- CsLiSnN2 [P-4m2], +0.5% biaxial strain in the (001) plane: r²SCAN (remark: doubtful) hole conductivity effective mass (directional harmonic mean) 1.583 mₑ
- InGaN2 [P-4m2]: GGA-PBEsol (remark: doubtful: the gap is so narrow that the bands may be inverted) hole conductivity effective mass (directional harmonic mean) 0.108 mₑ
- L12 FePt3: WC (remark: not the ground state) D(E) averaged from about 0.2 eV below to about 0.2 eV above E_F 1.061 states/eV per atom, mean Fermi velocity ⟨v_F⟩ 3.266 10⁵ m/s, degree of spin polarisation around E_F -35.90 %, maximum site-projected spin moment 3.324 μ_B; vs observed: ordered moment = 3.3 μB (Cu3Au type, for Fe, atomically ordered, neutron diffraction)
- BeCd4Zn3Te8 [Pm]: DFT-LDA unit-cell edge length a 7.526 Å, unit-cell edge length b 4.319 Å, c 14.29 Å, ρ_calc 5.991 g cm⁻³, ⟨d_NN⟩ 2.598 Å, conventional-cell β 90.32 deg
- ScInN2 [P4/mmm], +1.5% uniaxial strain along [001], other dimensions held: GGA-PBE energy difference ΔE with respect to the unstrained lattice 2.076 meV atom⁻¹, uniaxial stress (+ tensile, − compressive) 3.775 GPa
- Co2NiPd [P4/mmm, tetragonal]: PET-OMat-S (machine-learned potential) second-order elastic constant C44 113.5 GPa, Poisson's ratio from the Hill-averaged bulk and shear moduli 0.294, aggregate compressional wave velocity V_P 5.396 km/s, polycrystalline shear wave velocity 2.913 km/s, Θ_D (elastic) 421.7 K
- Cd4S3Se [P3m1], -0.5% biaxial strain in the (0001) plane: GGA-PBE mean atomic volume 27 Å³/atom
- Cs2Ge2Br3I3 [Cm]: GW (G0W0@PBE) calculated band gap E_g 1.0 eV
- MnGeN2 [P3m1], -2% biaxial strain in the (0001) plane: DFT-LDA (remark: not the ground state) D(E) averaged from about 0.2 eV below to about 0.2 eV above E_F 0.526 states/eV per atom, mean Fermi velocity ⟨v_F⟩ 2.330 10⁵ m/s, degree of spin polarisation around E_F -44.26 %, maximum site-projected spin moment 1.825 μ_B; vs observed: unstrained MnGeN2 (Pna21): ordered moment = 3.5 μB (for Mn, 298 K)
- N6Sc5Y [P2/m, monoclinic]: GGA-PBEsol unit-cell edge length a 5.559 Å, unit-cell edge length b 3.208 Å, c 7.856 Å, ρ_calc 4.715 g cm⁻³, ⟨d_NN⟩ 2.237 Å, conventional-cell β 90.02 deg
- O6SrTiY2 [R32, rhombohedral], at 2 GPa: GGA-PBE calculated smallest valence-to-conduction band gap at the same k-point 2.371 eV
- O6SnSrZr2 [Pmm2, orthorhombic]: MACE-MPA-0 (machine-learned potential) compression modulus 119 GPa
- Al2Co3Ir3 [P-6m2, hexagonal]: SevenNet-l3i5 (machine-learned potential) E_form -0.3 eV atom⁻¹
- CaCoOS [Cmcm, orthorhombic]: MACE-MPA-0 (machine-learned potential) lowest zone-centre optic mode frequency (negative when imaginary) -108.4 1/cm
- B2 NiMn [Pm-3m], -3% uniaxial strain along [111]: revPBE net magnetic moment μ 2.2 μ_B/atom
- NaSn2 [Fd-3m, cubic]: LAK (remark: doubtful: it includes the strain energy of another functional's geometry) total energy with respect to the I4/mmm structure 99.40 meV atom⁻¹
- Ba2SrHf3O9 [Cmmm]: GGA-PBEsol (remark: doubtful) hole conductivity effective mass (directional harmonic mean) 1.199 mₑ
- ordered PbZr0.5Ti0.5O3 [P4/mmm, tetragonal], on the lattice of Ba2ZrTiO6: r²SCAN ⟨d_NN⟩ 2.186 Å, ⟨d_NN⟩ (Pb site, 12-fold coordination) 2.901 Å
- HfO4Sn [Pmn2_1, orthorhombic], at 20 GPa: WC calculated band gap E_g 3.3 eV
- ordered Ge0.5Si2.5N4 [Pm, monoclinic], +0.75% biaxial strain in the (001) plane: GGA-PBEsol mean atomic volume 11 Å³/atom
- Al5AuS8 [F-43m, cubic]: r²SCAN calculated band gap E_g 1.7 eV
- BiGeSbTe4 [C2/m, monoclinic], -1% biaxial strain in the (001) plane: GGA-PBE unit-cell edge length a 26.64 Å, unit-cell edge length b 4.301 Å, c 7.619 Å, ρ_calc 6.988 g cm⁻³, ⟨d_NN⟩ 2.990 Å, minimum first-shell coordination distance d_min of Bi 3.088 Å
- Ni3Pt [C2/m, monoclinic], spins ferromagnetic: AM05 net magnetic moment μ 0.6 μ_B/atom; vs observed: Ni0.75Pt0.25 (alloy): saturation moment per atom = 0.44 μB
- AgAl2Co [P4/mmm, tetragonal], -3% biaxial strain in the (001) plane: GGA-PBEsol (remark: doubtful) energy difference ΔE with respect to the unstrained lattice 11.23 meV atom⁻¹